First-principles data

[r2SCAN meta-GGA] Si2TeS in P21/m: bulk modulus K = 19 GPa